DFT results

formula	system	method	remark	Mn dopant magnetic moment [Bohr magnetons]
substitutional Mn on the Ru site at the Σ7(321)[-111] symmetric tilt grain boundary in CsCl-type RuAl	1.0 solute atoms per nm²	DFT-LDA	-	2.68
bcc-Mo Σ17(530)[001] STGB (solute: Mn)	substituting for Mo, 1.15 solute atoms per nm²	r2SCAN meta-GGA	the functionals differ on the solute's moment	2.94